Task: estimate the HSE06 on r2SCAN geometries result for a Zn atom (bonded to 4 O; to 5 O without the defect; 3.75 Å from the defect) at interstitial H (charge -1; as a hydroxyl; nearest metals Zn at 2.2 Å, In at 2.4 Å, In at 2.5 Å, In at 2.7 Å and In at 3.1 Å) in indium zinc oxide (amorphous, 5 In per 1 Zn) (remark: such values missed their lab check; a learned potential made the glass; the structure isn't a minimum in HSE06; it may ionize in a larger cell; metals trap two of the electrons, and in HSE06 such forms are almost never as stable as charge +1; includes a lasting rearrangement of the glass).
Answer: ⁶⁷Zn quadrupolar coupling constant C_Q 19.4 MHz